When Pd3AuB (Pm-3m) is calculated with DFT (r2SCAN), the g(E$_F$) is 0.090 per eV per atom.
We ran r2SCAN+rVV10 on Bi$_2$CaO$_4$ (C2/m, #12) and found that its shear modulus G is 32.0 GPa, its Young's modulus is 80.6 GPa, its transverse contraction ratio is 0.26, its density is 7.33 g/cm³, its inverse volume compressibility is 51.3 GPa and its universal elastic anisotropy index is 1.3.